DFT results

Q: What does rSCAN give for CaMn$_{2}$As$_{2}$ (#164)?
A: The net magnetic moment is 0.00 μB per atom.

Task: estimate the DFT (PBE) result for TiNb$_{3}$Co$_{8}$ (#115).
Answer: net magnetic moment 0.17 μB per atom